Calculated properties

DFT (r2SCAN) run on amorphous InGaZnO4 with a low mass density of 5.24 g cm⁻³, O atom (bonded to 1 In and 3 Zn; 3.96 Å from the defect) at interstitial H (charge -1; as H on metal; nearest metals In at 1.8 Å, In at 1.9 Å, Zn at 2.6 Å, Ga at 2.8 Å and In at 3.4 Å) (remark: such values missed their lab check; a learned potential made the glass; usually not the lowest form at this charge; includes a lasting rearrangement of the glass) finished: quadrupole coupling C_Q of ¹⁷O = 1.95 MHz, field-gradient asymmetry η = 0.59